DFT results

- reaction Mo(PhEt)2* + O* → Mo(PhEt)* + cyclo[C(CH2CH3)CHCH(O)CHCHCH]* on Mo(111), PhEt: ethylbenzene: rev-vdW-DF2 (remark: this method puts whole depositions too far uphill) ΔE_rxn (species adsorbed separately) -2.53 eV
- reaction SiHBr2* → SiHBr* + Br* on Si-terminated ZrSi2(021) (axes c < a < b): optB88-vdW//rev-vdW-DF2 (remark: not checked against measurements) ΔE_rxn (species adsorbed separately) -0.68 eV
- non-crystalline SiO₂ with 1 mol of OH per 6 mol of Si (simulation cell Si₃₆O₇₅H₆), reaction Si-O + NH3 → Si-NH2 + H-O of one molecule with one Si-O bond, lowest obtained in a survey of bonds of the same type: rev-vdW-DF2 on r2SCAN+rVV10 geometries (remark: the same calculation in r2SCAN+rVV10 missed its lab check on reaction energies; the glass is a bond-switching model) ΔE_rxn (vs. free molecule + empty glass, negative = favourable) -0.35 eV
- dissociation of adsorbed CH₃OH into adsorbed CH₃ and OH on the Si-terminated TaSi₂(10-12) surface: optB88-vdW//rev-vdW-DF2 (remark: not checked against measurements) ΔE_rxn (species adsorbed separately) -1.65 eV
- the reaction CH3C(O)CHCHCHCH* + O* → CH3C(O)CHCCHCH* + OH* on Ir(111): rev-vdW-DF2 (remark: not checked against measurements) ΔE_rxn (species adsorbed separately) -0.03 eV
- the reaction Ta(NH3)Cl* → TaCl* + NH3* on N-terminated ε-TaN(10-11): r2SCAN+rVV10//rev-vdW-DF2 (remark: this method puts whole depositions too far uphill) ΔE_rxn (species adsorbed separately) -0.40 eV
- amorphous Si2N2O, reaction Si-N + NH3 → Si-NH2 + H-N of one molecule with one Si-N bond, at one 1.76 Å bond picked for a low transition state, with the attacked Si bonded to 2 O and 2 N, and the leaving N to 3 Si at angles of 116° and 130° to the bond: r2SCAN on r2SCAN+rVV10 geometries (remark: the same calculation in r2SCAN+rVV10 missed its lab check on reaction energies; a learned potential made the glass) ΔE_rxn (vs. free molecule + empty glass, negative = favourable) -0.47 eV
- TiN(111) surface with a full O monolayer at bulk-continuation N sites, one in three O present as O-H, reaction O-H* + MoO2Cl2 → O-MoO2Cl* + HCl at a full inhibitor layer of trimethoxy(propyl)silane (bound by Si(nPr)(OMe)3 + H* → SiC5H13O2* + CH4O; 1.8 per nm²), less one molecule per cell,, 1.62 nm² of surface per supercell: optB88-vdW//r2SCAN+rVV10 (remark: not checked against measurements) reaction energy including product desorption, relative to the separated reactants -0.38 eV
- reaction of adsorbed Al(CH₃CH(CH₂)CH₃)2 with adsorbed IrF₆ to give adsorbed Al(CH₃CH(CH₂)CH₃)2F and IrF₅ on the Al/Ir-terminated (110) surface of IrAl: RPBE//rev-vdW-DF2 (remark: this method puts whole depositions too far uphill; the surface itself rearranges; a bond is so stretched that an adsorbate may be little more than its pieces) ΔE_rxn (species adsorbed separately) -3.18 eV
- the reaction TiBr2* → TiBr* + Br* on Al-terminated Al3Ti(110): RPBE//rev-vdW-DF2 (remark: this method puts whole depositions too far uphill; the program warned about an electronic state) ΔE_rxn (species adsorbed separately) 0.37 eV
- breakdown of CH₃NC(CH₃)NC already adsorbed on copper (111) into CH₃CNCH₃* and CN*: rev-vdW-DF2 (remark: not checked against measurements) ΔE_rxn (species adsorbed separately) 0.32 eV
- amorphous SiO₂ with 4.1 OH per 100 Å² of surface, reaction O-H* + HfI4 → O-HfI3* + HI at a full inhibitor layer of acetic acid (bound by AcOH + OH* → C2H3O2* + H2O; 3.4 per nm²), less one molecule per cell,, 1.45 nm² of surface per supercell: HSE06-D3(BJ)//r2SCAN+rVV10 (remark: not checked against measurements; one patch of a glass that a learned potential made; the slab has a lower form) reaction energy with the products still adsorbed, referenced to the separated reactants -1.37 eV
- hfac ligand transfer from SiH₂OC(CF₃)(CHC(CF₃)(O))* to the Ru(0001) surface to give SiH₂*, hfac: hexafluoroacetylacetonate: rev-vdW-DF2 (remark: not checked against measurements) ΔE_rxn (species adsorbed separately) -0.07 eV
- bare W(110), reaction Hf(MeCp)2Me(OMe) → C14H19HfO* + H* (by C-H scission; Hf(MeCp)2Me(OMe) = methoxo(methyl)bis(methylcyclopentadienyl)hafnium), 1.13 nm² cell: RPBE//r2SCAN+rVV10 (remark: not checked against measurements) reaction energy with the products still adsorbed, referenced to the separated reactants -0.22 eV
- elementary step Si₂H₆* → SiH₃SiH₂* + H* over the silicon-terminated (021) facet of C49-phase TiSi₂ (axis convention a < c < b): rev-vdW-DF2 (remark: not checked against measurements) ΔE_rxn (species adsorbed separately) -1.21 eV
- reaction cyclo[CCHCHCHCH]* → CHCHCHCHC* on Si-terminated TiSi(210) (axes b < c < a): r2SCAN+rVV10//rev-vdW-DF2 (remark: not checked against measurements) ΔE_rxn (species adsorbed separately) 0.31 eV
- the reaction Al(CH3)Cl* → Al(CH3)* + Cl* on Rh(111): r2SCAN+rVV10//rev-vdW-DF2 (remark: this method puts whole depositions too far uphill; the slab's lower magnetic state isn't used) ΔE_rxn (species adsorbed separately) -0.25 eV
- the reaction Mo(NH3)Cl2* → Mo(HCl)(NH2)Cl* on Mo/N-terminated β-Mo2N(001): rev-vdW-DF2 (remark: this method puts whole depositions too far uphill) ΔE_rxn (species adsorbed separately) 1.36 eV
- amorphous InGaZnO₄ with 6.9×10¹⁴ OH/cm², reaction O-H* + SiH3(NiPr2) → O-SiH3* + HNiPr2 (first ligand exchange), slab model with a 1.16 nm² lateral cell: RPBE//r2SCAN+rVV10 (remark: not checked against measurements; one patch of a glass that a learned potential made; the by-product is still bonded) energy change from separated reactants to products still adsorbed on the surface 0.34 eV, ΔE_des of the gaseous product -0.96 eV
- reaction HMe-amd* → Me-amd* + H* on Si-terminated IrSi(011) (axes b < a < c), HMe-amd: N,N'-dimethylacetamidine, Me-amd: N,N'-dimethylacetamidinate: r2SCAN+rVV10//rev-vdW-DF2 (remark: not checked against measurements) ΔE_rxn (species adsorbed separately) -0.41 eV
- amorphous HfO2 with 6.7 OH per nm², reaction O-[C4H12NSi]* + Hf(NMe2)4 → O-Hf(NMe2)3* + [C4H12NSi]NMe2 (Hf(NMe2)4 = tetrakis(dimethylamido)hafnium) at a full inhibitor layer of bis(dimethylamino)dimethylsilane (bound by SiMe2(NMe2)2 + H* → SiC4H12N* + C2H7N; 1.7 per nm²), 1.19 nm² cell: optB88-vdW//r2SCAN+rVV10 (remark: not checked against measurements; one patch of a glass that a learned potential made; other bonds change too) reaction energy with the products still adsorbed, referenced to the separated reactants -0.12 eV, reaction energy including product desorption, relative to the separated reactants -0.41 eV
- SiHCl₃* → SiCl₃* + H* step on the Ni-terminated δ-Ni₂Si(100) slab (axes b < a < c): rev-vdW-DF2 (remark: not checked against measurements) ΔE_rxn (species adsorbed separately) -0.25 eV
- the reaction CH3C(CH3)NC* → CH3C(CH2)NC* + H* on Ni/Si-terminated NiSi(111): rev-vdW-DF2 (remark: not checked against measurements; the surface itself rearranges) ΔE_rxn (species adsorbed separately) -0.27 eV
- surface decomposition of CH₃N* to CH₃* + N* on the Si termination of Mo₅Si₃(110): optB88-vdW//rev-vdW-DF2 (remark: not checked against measurements) ΔE_rxn (species adsorbed separately) 0.18 eV